DFT results

[GGA-PBE] SnSi5Ge6 (space group C2): energy of formation = 0.07 eV per atom
[GGA-PBE] orthorhombic WMo3N4 (space group Fmm2): volume = 10.1 Å³ per atom
[GGA-PBEsol] Au6GaAlF12 (space group R-3m): lattice constant a = 6.455 Å, lattice constant c = 23.18 Å, density = 8.974 g/cm³, mean distance to the nearest neighbour = 2.035 Å, shortest distance from Ga to its first shell of neighbours = 1.900 Å, longest distance from Ga to its first shell of neighbours = 1.900 Å
[GGA-PBEsol] TiMoN (space group I-4m2), +2% uniaxial strain along [001], other dimensions held: density of states within about 0.2 eV of the Fermi level = 0.631 states/eV per atom, energy relative to the unstrained cell = 3.630 meV/atom, uniaxial stress, positive in tension = 4.750 GPa